Simulation summary

Compound & Space group & System & Theory & Remark & Result \\
\hline
tetragonal calcium wolframate & - & W self-interstitial & r2SCAN with HSE06 band edges & further charges may be stable & (0/+) thermodynamic transition level above the valence band edge 3.89 eV; (0/+) thermodynamic transition level below the conduction band edge 1.79 eV \\
low-temperature Ru₂Ge₃ & - & In at the Ge position, on the 8d position, fractional coordinates 0.13, 0.4, 0.4 & DD-RSH-CAM & - & (−/0) thermodynamic transition level above the valence band edge 0.00 eV; (−/0) thermodynamic transition level below the conduction band edge 0.64 eV \\
orthorhombic Fe₅Pt(001) slab & Cmmm & terminated by Fe₂Pt over 3 Fe and, on the other side, terminated by 3 Fe over Fe₂Pt & r²SCAN & - & average surface formation energy 2.38 J m⁻²; mean tensile surface stress τ (in-plane average) 2.3 N/m \\
triclinic K₂H₇P₃O₉(001) slab & P1̄ & terminated by KO₂ over K, from the bulk band edges & r²SCAN & - & EA 0.09 eV \\
orthorhombic CaNiSi₂(010) slab & Cmcm & terminated by half a layer of Ca over Si & r²SCAN & - & workfunction 2.51 eV \\
ordered ferroelectric hafnium zirconate & - & interstitial In (Inᵢ) diffusion, q = +3 & CCSD(T) embedded in RPA+ & r2SCAN's barrier changed by +0.40 eV from the smaller supercell to the larger, so it may not be converged in the cell's size; r2SCAN's value in the smaller cell, where this and the later corrections are taken, differs from the larger cell's by 0.41 eV; this method missed its lab check & [1 0 0] migration barrier 2.29 eV \\
Cu2Ga2TeS3 & C2 & (11-1) surface, ending in CuGaTeS over Cu, from the bulk band edges & r²SCAN & - & EA 4.03 eV \\
V₀.₅Ti₃.₅O₇ & P1 & chemically disordered alloy & r2SCAN+U & - & energy of mixing -19.3 meV per atom; Ω (regular solution model) -0.485 eV per shared site; total spin moment per atom 0.00 μ_B/atom; D_calc 4.31 g cm⁻³; relative excess volume V^E/V_Vegard 0.1 % \\
ScPS4 & P-1 & (011) surface, ending in S over S and Sc, from the bulk band edges & HSE & - & E_vac − E_VBM 7.02 eV \\
BaTiO3 & P63/mmc & (10-11) surface, ending in BaO2 (out of BaO3) over Ba, from the bulk band edges & r²SCAN & - & E_vac − E_VBM 4.46 eV \\
monoclinic Hf₆C₅N(010) slab & C2/m & terminated by Hf₂CN over Hf₂C₂ & r²SCAN & - & workfunction 3.26 eV \\
orthorhombic ZnSnAsP & I2₁2₁2₁ & O at the P position, under the most favorable growth conditions for the defect & r2SCAN with HSE06 band edges & - & charge-state +1 formation energy (EF at the VB maximum) 1.45 eV; charge-state 0 formation energy (EF at the VB maximum) 2.30 eV; charge-state -1 formation energy (EF at the VB maximum) 2.78 eV; charge-state -2 formation energy (EF at the VB maximum) 4.27 eV; charge-state -3 formation energy (EF at the VB maximum) 5.92 eV \\
orthorhombic C₄H₄CuN₃O₃ & Pnma & - & r2SCAN+rVV10 & - & exfoliation energy per unit area 21.2 meV Å⁻²; exfoliation energy E_exf 37 meV per atom; monolayer ionization energy 5.16 eV; χ (monolayer) 3.84 eV \\
BaSi2O2N2 & Pbcn & K on Ba's site & DD-RSH-CAM & further charges may be stable & (−/0) thermodynamic transition level above the valence band edge 1.21 eV; (−/0) thermodynamic transition level below the conduction band edge 4.58 eV \\
cubic rubidium hexabromoantimonate(IV) & Fm3̄m & (111) surface plane, terminated by RbBr₃ over Sb & r2SCAN+rVV10 & - & tensile surface stress τ averaged over in-plane directions 0.1 N/m \\
gallium mononitride & - & interstitial Cu (Cuᵢ) diffusion, q = +1 & HSE & this method missed its lab check & migration energy within the (0 0 1) plane 0.75 eV \\
ZnO & - & Ca migration by the interstitial mechanism, wurtzite, charge +2 & HSE & In r2SCAN a form with the displaced host atom further from the guest, or the host further rearranged, lies up to 0.3 eV below the lowest compact form; this method missed its lab check & migration energy within the (0 0 1) plane 0.49 eV \\
orthorhombic Y₅Rh₂In₄ & Pbam & neutral Y-site vacancy, Wyckoff position 2a at (0, 0, 0), Y-rich limit & r²SCAN & - & unrelaxed E_form 2.16 eV; net moment change 0.0 μ_B \\
LiInSe2 & Pna21 & Mg on In's site & r2SCAN+rVV10 with HSE06 band edges & - & zero-phonon transition energy for electron capture by the q = 0 defect 2.10 eV; relaxation energy E_rel (electron capture, initial charge 0) 0.41 eV; average phonon energy for electron capture in charge state 0 32 meV; HR factor S, lower limit (e⁻ capture, charge state 0) 12.9; classical barrier for electron capture by multiphonon emission at a center of charge 0 1.75 eV; PL band maximum ħω_max for radiative capture of a CBM electron in charge state 0 1.69 eV \\
orthorhombic Zr₂Te(101) slab & Pnma & terminated by Zr over Zr, Zr, 2 Te and Zr & r²SCAN & - & workfunction 3.29 eV \\
Sc5IrIn4 & P4/mmm & (105) surface, ending in Sc over Sc3IrIn4 & r²SCAN & - & γ_surf 1.15 J m⁻² \\
monoclinic MnGa₂F₆(110) slab & C2/c & terminated by F over Ga and F, from the bulk band edges & r2SCAN+U & - & E_vac − E_VBM 8.00 eV \\
CaMg3SiN4 & I41/a & La on Ca's site & r2SCAN with HSE06 band edges & further charges may be stable & number of unpaired electrons (q = +1) 0.00; number of unpaired electrons (q = 0) 1 \\
rhombohedral titanium disulphide(0001) slab & R3̄m & terminated by S over Ti, from the bulk band edges & r2SCAN+rVV10 & - & EA 5.92 eV \\